Simulation summary

TiO2 (space group P3_221), -0.8% (0001) biaxial strain by PW91 (remark: without LO-TO splitting) => highest zone-center phonon frequency 970 cm-1; vs observed: unstrained TiO2 (rutile, P42/mnm): highest zone-centre phonon = 826 cm⁻¹ (single crystal, B2g mode)